We ran DFT (r2SCAN) on trigonal Ag3HF2 (P-3m1) (at the lattice parameters of Na3HF2) and found that its average nearest-neighbour interatomic distance is 2.275 Å and its ⟨d⟩ from the Ag site to its 6 NNs is 2.334 Å.

We ran r2SCAN+rVV10 on rhombohedral GeSe (R-3m) (+2.4% [1-100]/[11-20] shear strain) and found that its average nearest-neighbour interatomic distance is 2.530 Å, its smallest first-neighbour distance of selenium is 2.530 Å and its maximum distance from Se to its first-shell neighbors is 2.567 Å.

We ran DFT (r2SCAN) on tetragonal Ga3Al4P7 (I-4m2) (at the lattice parameters of Ga3Al4As7) and found that its average nearest-neighbour interatomic distance is 2.455 Å and its ⟨d⟩ from the P site to its 4 NNs is 2.457 Å.

We ran DFT-PBEsol on orthorhombic TiTe (Pnma) (at the lattice parameters of ZrTe) and found that its average nearest-neighbour interatomic distance is 2.782 Å and its ⟨d⟩ from the Ti site to its 8 NNs is 2.983 Å.

We ran hybrid DFT (HSE06) on cubic TaNiGa (F-43m) (+2% (001) biaxial strain, out-of-plane dimension fixed) and found that its average nearest-neighbour interatomic distance is 2.499 Å, its smallest first-neighbour distance of gallium is 2.499 Å and its maximum distance from Ga to its first-shell neighbors is 2.499 Å.

We ran hybrid DFT (HSE06) on CuAu-type CuInS2 (+1% (001) biaxial strain, out-of-plane dimension fixed) and found that its average nearest-neighbour interatomic distance is 2.395 Å, its smallest first-neighbour distance of copper is 2.363 Å and its maximum distance from Cu to its first-shell neighbors is 2.363 Å.

We ran DFT (r2SCAN) on NbRhSi (F-43m) (on the lattice of NbRhGe) and found that its average nearest-neighbour interatomic distance is 2.572 Å and its ⟨d⟩ from the Si site to its 4 NNs is 2.572 Å.

When MgHg4S4Se (R3m) (+1.6% biaxial strain in the (0001) plane, other dimensions held) is calculated with DFT (r2SCAN), the average nearest-neighbour interatomic distance is 2.569 Å, the smallest first-neighbour distance of magnesium is 2.471 Å and the maximum distance from Mg to its first-shell neighbors is 2.590 Å.

When tetragonal CsLiMnTe2 (I-4m2) (+1.6% (001) biaxial strain, out-of-plane dimension fixed) is calculated with hybrid DFT (HSE06) (remark: not the ground state), the average nearest-neighbour interatomic distance is 3.065 Å, the smallest first-neighbour distance of cesium is 4.082 Å and the maximum distance from Cs to its first-shell neighbors is 4.082 Å.

When Sn4S3Se (P4/mmm) (on the lattice of Pb4S3Se) is calculated with DFT (r2SCAN), the average nearest-neighbour interatomic distance is 2.973 Å and the ⟨d⟩ from the Sn site to its 6 NNs is 3.015 Å.

When Ti2HfCN2 (Imm2) (on the lattice of Ti2NbCN2) is calculated with DFT (r2SCAN), the average nearest-neighbour interatomic distance is 2.122 Å and the ⟨d⟩ from the Hf site to its 6 NNs is 2.191 Å.

When Hg4SSe3 (Cm) (on the lattice of Cd4SSe3) is calculated with DFT (r2SCAN), the average nearest-neighbour interatomic distance is 2.604 Å and the ⟨d⟩ from the Hg site to its 4 NNs is 2.630 Å.

When monoclinic YSc2GaN4 (Pm) (at the lattice parameters of YIn2GaN4) is calculated with hybrid DFT (HSE06), the average nearest-neighbour interatomic distance is 2.075 Å and the ⟨d⟩ from the Sc site to its 4 NNs is 2.129 Å.

When rhombohedral HgZn3Se4 (R3m) (at the lattice parameters of HgZn3S4) is calculated with DFT (r2SCAN), the average nearest-neighbour interatomic distance is 2.360 Å and the ⟨d⟩ from the Se site to its 4 NNs is 2.396 Å.

When monoclinic IrSnSe4 (C2/m) (+1.6% (100) biaxial strain, out-of-plane dimension fixed) is calculated with r2SCAN+D3(BJ), the average nearest-neighbour interatomic distance is 2.532 Å, the smallest first-neighbour distance of tin is 2.728 Å and the maximum distance from Sn to its first-shell neighbors is 2.741 Å.

When rhombohedral GeAs2STe3 (R3m) (at the lattice parameters of GeSb2STe3) is calculated with r2SCAN+rVV10, the average nearest-neighbour interatomic distance is 2.825 Å and the ⟨d⟩ from the As site to its 6 NNs is 2.838 Å.

When monoclinic Li2Ga2S3Se (C2) (+4.5% [001]/[010] shear strain) is calculated with DFT (r2SCAN), the average nearest-neighbour interatomic distance is 2.330 Å, the smallest first-neighbour distance of selenium is 2.391 Å and the maximum distance from Se to its first-shell neighbors is 2.554 Å.

We ran DFT (r2SCAN) on trigonal Lu3GeS2 (P-3m1) (at the lattice parameters of Sc3GeS2) and found that its average nearest-neighbour interatomic distance is 2.653 Å and its ⟨d⟩ from the Lu site to its 6 NNs is 2.664 Å.

When Y2CuSn (P4/mmm) (on the lattice of Y2AgSn) is calculated with DFT (r2SCAN), the average nearest-neighbour interatomic distance is 3.213 Å and the ⟨d⟩ from the Cu site to its 14 NNs is 3.424 Å.

When rhombohedral Pb3MgSnS5 (R3m) (at the lattice parameters of Pb3CdSnS5) is calculated with hybrid DFT (HSE06), the average nearest-neighbour interatomic distance is 2.885 Å and the ⟨d⟩ from the Mg site to its 6 NNs is 2.744 Å.

We ran DFT (r2SCAN) on tetragonal AgPtPd2 (P4/mmm) (at the lattice parameters of MgPtPd2) and found that its average nearest-neighbour interatomic distance is 2.772 Å and its ⟨d⟩ from the Ag site to its 12 NNs is 2.780 Å.

When trigonal BaCaAu2P2 (P-3m1) (at the lattice parameters of BaCaAg2P2) is calculated with DFT (r2SCAN), the average nearest-neighbour interatomic distance is 2.787 Å and the ⟨d⟩ from the Au site to its 3 NNs is 2.552 Å.

When tetragonal AcAgOSe (P4/nmm) (+1.5% (110) biaxial strain, out-of-plane dimension fixed) is calculated with DFT (r2SCAN), the average nearest-neighbour interatomic distance is 2.642 Å, the smallest first-neighbour distance of silver is 2.795 Å and the maximum distance from Ag to its first-shell neighbors is 3.045 Å.

We ran DFT (r2SCAN) on orthorhombic V4CN3 (Cmm2) (at the lattice parameters of Ta4CN3) and found that its average nearest-neighbour interatomic distance is 2.217 Å and its ⟨d⟩ from the V site to its 6 NNs is 2.234 Å.